Computed values

Formula & Symmetry & System & Theory & Remark & E$_{surf}$ [J/m2] \\
\hline
rhombohedral Ti$_3$VC$_3$N (11$\bar{2}$0) surface & R3m & 6.0 Å thick & hybrid DFT (HSE06) & doubtful: it includes the strain energy of another functional's geometry & 3.53 \\